DFT results

## an O vacancy with 2 N in place of 2 O beside it near the interface of amorphous SiO2 on amorphous InGaZnO4 (model 2), 3.2 Å into the amorphous InGaZnO4 from interface 1
HSE06 results
remark: one site in one model; one charge is only metastable; the glass itself may hold the carrier; the defect moves or rebonds away from this site; includes a wider rearrangement of the stack; this method missed its lab check
E_t − E_v (+2/+1), a-InGaZnO₄: 2.65 eV

## Al replacing Ga near the interface of an amorphous Al₂O₃ layer on amorphous InGaZnO₄, 2.2 Å from interface 1 on the amorphous InGaZnO₄ side
r2SCAN results
remark: one site in one model; a metastable level in HSE06; includes a wider rearrangement of the stack; the same calculation in HSE06 missed its lab check
E_t − E_v (+2/+1), a-InGaZnO₄: 0.86 eV
E_t − E_v (+1/0), a-InGaZnO₄: 0.03 eV